Crystal	Symmetry	Case	Method	Remark	Marcus hole-capture barrier, q = +1 [eV]
monoclinic HfO2	P21/c	Mg on Hf's site next to a vacancy of O, on the O site with 3 Hf neighbours at a mean 2.08 Å, net spin 0 μB at charge +2 and 1 μB at charge +1	DFT-HSE06	one charge is never the lowest (negative U); the carrier changes its orbital on the way; one vibration describes it poorly; the host also self-traps holes; from an extrapolated curve; such barriers missed their lab check, and real ones can be far lower	0.36